First-principles data

copper was studied in revPBE, where its average DOS within approximately ±0.4 eV of the Fermi level equals 0.319 states/eV per atom.
Within DFT-LDA, substitutional W on the vanadium site in TiVSi4 (titanium vanadium silicide) in #11 (sublattice concentration 1/4) is found to have an average DOS within approximately ±0.4 eV of the Fermi level of 0.518 states/eV per atom.
A neutral Se monovacancy (site 4 of 5) in Pt3TeSe5 in #156 (36-atom supercell) was studied in PBE+D3(BJ), where its average DOS within approximately ±0.4 eV of the Fermi level equals 0.309 states/eV per atom.
Within GGA-PBE, Hf4TlSn2 in Cmmm is found to have an average DOS within approximately ±0.4 eV of the Fermi level of 0.536 states/eV per atom.
Hf5ZrAl2N2 (hafnium zirconium aluminum nitride) in #8 was studied in GGA-PBE, where its average DOS within approximately ±0.4 eV of the Fermi level equals 0.504 states/eV per atom.
Within GGA-PBE, TaWS3Se in #156 is found to have an average DOS within approximately ±0.4 eV of the Fermi level of 0.341 states/eV per atom.
Within r²SCAN, neutral C at an interstitial site in rocksalt hafnium nitride in #225 (32-atom supercell) is found to have an average DOS within approximately ±0.4 eV of the Fermi level of 0.251 states/eV per atom.
Within rSCAN, Au in Fm-3m is found to have an average DOS within approximately ±0.4 eV of the Fermi level of 0.269 states/eV per atom.
Within r²SCAN+SOC, a sheet of ZrTiTe2Se2 is found to have an average DOS within approximately ±0.4 eV of the Fermi level of 0.285 states/eV per atom.
Within GGA-PBE, a substitutional Cu impurity in bcc iron in #229 (sublattice concentration 1/32) is found to have an average DOS within approximately ±0.4 eV of the Fermi level of 0.940 states/eV per atom, a spin polarisation in the vicinity of the Fermi level of 12.16 %, a net magnetic moment of the simulation cell (spin only) of 71.21 μ_B and a largest local magnetic moment (spin contribution) of 2.366 μ_B.
Within r²SCAN, CuPt-type GaAs0.5Sb0.5 is found to have an average DOS within approximately ±0.4 eV of the Fermi level of 0.020 states/eV per atom.
hexagonal hafnium diboride was studied in r²SCAN, where its average DOS within approximately ±0.4 eV of the Fermi level equals 0.084 states/eV per atom.